{"compound": "gas-phase reaction TaCl4(NEt2) → TaHCl4 + EtN=CHMe", "method": "PBE0-D3(BJ)", "remark": "not checked against measurements; the saddle lies below the separated products", "activation enthalpy at 298 K (one step) [kJ/mol]": 180.5, "activation entropy at 298 K and 1 bar (one step) [J/(mol K)]": -6}
{"compound": "the gas-phase reaction Ta(iBu)Cl4 → TaHCl4 + Me2C=CH2", "method": "r2SCAN-D4//PBE0-D3(BJ)", "remark": "not checked against measurements; the saddle lies below the separated products", "activation enthalpy at 298 K (one step) [kJ/mol]": 80.0}
{"compound": "gas-phase protolysis MoO2Cl2 + (CH3)2NNH2 → MoO2(CH3N(CH3)NH)Cl + HCl", "method": "ωB97M-V//ωB97X-D3(BJ)", "remark": "this method missed its lab check on activation energies", "activation enthalpy at 298 K (from separated reactants, singlet path) [kJ/mol]": 10.0}
{"compound": "gas-phase abstraction pathway from MoCl5 + CH3 to MoCl4 + CH3Cl", "method": "PW6B95-D3(BJ)//ωB97X-D3(BJ)", "remark": "the same calculation in ωB97M-V missed its lab check on activation energies", "activation enthalpy at 298 K (from separated reactants, triplet path) [kJ/mol]": -10.5}
{"compound": "the gas-phase abstraction TiCpCl3 + SiH3 → TiCpCl2 + SiH3Cl", "method": "PW6B95-D3(BJ)//ωB97X-D3(BJ)", "remark": "the same calculation in ωB97M-V missed its lab check on activation energies", "activation enthalpy at 298 K (from separated reactants, doublet path) [kJ/mol]": -9.7}
{"compound": "gas-phase reaction TiCp(NMe2)3 + HF → TiF(NMe2)3 + CpH", "method": "r2SCAN-D4//PBE0-D3(BJ)", "remark": "not checked against measurements; the barrier from the reactants' complex may be much higher", "activation enthalpy at 298 K (one step, from separated reactants) [kJ/mol]": 18.2}
{"compound": "gas-phase reaction InBr3 + HF → InFBr2 + HBr", "method": "CCSD(T)//ωB97M-V", "remark": "not checked against measurements; the saddle lies below the separated products; a lower saddle may have been missed; the barrier from the reactants' complex may be much higher", "activation enthalpy at 298 K (one step, from separated reactants) [kJ/mol]": 33.3}
{"compound": "gas-phase reaction InMe2(NEt2) → InMe2(NHEt) + C2H4", "method": "ωB97M(2)//PBE0-D3(BJ)", "remark": "not checked against measurements", "activation enthalpy at 298 K (one step) [kJ/mol]": 261.9}
{"compound": "gas-phase reaction BH3 + H2O → BH2(OH) + H2", "method": "PBE0-D3(BJ)", "remark": "not checked against measurements; the barrier from the reactants' complex may be much higher", "activation enthalpy at 298 K (one step, from separated reactants) [kJ/mol]": 16.4, "activation entropy at 298 K and 1 bar (one step, from separated reactants) [J/(mol K)]": -131}
{"compound": "the gas-phase reaction Al(C2H5)2Cl → AlH(C2H5)Cl + C2H4", "method": "r2SCAN+rVV10//PBE0-D3(BJ)", "remark": "the same calculation in ωB97M-V missed its lab check on main-group barriers; the saddle lies below the separated products", "activation enthalpy at 298 K (one step) [kJ/mol]": 119.8}
{"compound": "gas-phase reaction CH3NCHC(CH2)OH → CH2CCHNCH2 + H2O", "method": "optB88-vdW//PBE0-D3(BJ)", "remark": "the same calculation in ωB97M-V missed its lab check on main-group barriers", "activation enthalpy at 298 K (one step) [kJ/mol]": 309.8}
{"compound": "gas-phase reaction SiMe3Cl + H2O → SiMe3(OH) + HCl", "method": "ωB97M-V//PBE0-D3(BJ) in PySCF", "remark": "not checked against measurements; the barrier from the reactants' complex may be much higher", "activation enthalpy at 298 K (one step, from separated reactants) [kJ/mol]": 100.0}